Computed values

r2SCAN meta-GGA run on Y3GaO6 in Cmc21, (110) surface finished: r2SCAN-calculated energy of nondissociative adsorption of H2 = -0.13 eV
r2SCAN meta-GGA run on Ni2ZnGa in No. 225, (110) surface plane finished: r2SCAN-calculated energy of nondissociative adsorption of H2 = -0.14 eV
r2SCAN meta-GGA run on Sc5Ge2S3 in No. 139, (001) surface plane finished: r2SCAN-calculated energy of nondissociative adsorption of H2 = -0.10 eV
r2SCAN meta-GGA run on YbPtZnGa in No. 62, (001) surface plane finished: r2SCAN-calculated energy of nondissociative adsorption of H2 = -0.12 eV
r2SCAN meta-GGA run on Y2O3 in R-3c, (01-12) surface finished: r2SCAN-calculated energy of nondissociative adsorption of H2 = -0.16 eV
r2SCAN meta-GGA run on Mg3Pd20Si6 in No. 225, (111) surface plane finished: r2SCAN-calculated energy of nondissociative adsorption of H2 = -0.32 eV
r2SCAN meta-GGA run on Ru3BiSb5 in Pmn21, (310) surface finished: r2SCAN-calculated energy of nondissociative adsorption of H2 = -0.74 eV
r2SCAN meta-GGA run on Sc3CrO6 in No. 148, (21-31) surface plane finished: r2SCAN-calculated energy of nondissociative adsorption of H2 = -0.16 eV